Calculated properties

Within HISS, the (100) surface plane of Ba4SbTe2Br in #139 (6.9 Å film) is found to have a calculated VBM–CBM gap of 1.71 eV.
Within r2SCAN, neutral antisite scandium on the tellurium sublattice in RhSc6Te2 in #157 (27-atom cell) is found to have an average outward relaxation of the first-neighbor shell around the defect of 0.057 angstrom and a maximum host-atom displacement of 0.412 angstrom.
Within r2SCAN, a (010) surface slab of SnZn5Sc6 (about 7 Å thick ({110} on the underlying cubic axes), with Lu for the outermost Sc) is found to have a calculated VBM–CBM gap of 0.00 eV.
Within PET-OMat-S (machine-learned potential), RuPt2Ni2Al5 in P4mm is found to have a minimum optical phonon frequency ω_min at the Γ point (imaginary modes negative) of 56.35 cm-1.
The (001) surface plane of IrScY in #62 (12.8 Å film) was studied in r2SCAN+rVV10, where its work function φ equals 3.13 eV.
Within r2SCAN, hexagonal chromium disilicide is found to have a calculated Eg^dir of 0.787 eV. In experiments on it, the smallest direct gap is 0.67 eV (optical absorption).
A (10-10) surface slab of CuMg5 (about 9 Å thick ({11-20} on the underlying hexagonal axes), with In for the outermost Mg) was studied in r2SCAN, where its density of states within about 0.2 eV of the Fermi energy equals 0.396 states/eV per atom.
Within HSE06, ordered Mg0.5Cd0.5S0.75Se0.25 in #8 is found to have a minimum nearest-neighbour distance of 2.464 angstrom.